Simulation summary

With HSE06 hybrid DFT, we obtain for rhombohedral potassium niobate in R3m (-1% isotropic strain within the (0001) plane) a calculated direct gap Eg,dir of 4.833 eV. Calculations on perovskite barium zirconium sulfide in Pnma (-1.5% isotropic strain within the (010) plane) with PBE0@PBE yield a calculated direct gap Eg,dir of 2.591 eV. Experimentally, unstrained BaZrS3 (perovskite, Pnma) has a band gap of 1.73 eV (direct, UV-Vis and photoluminescence).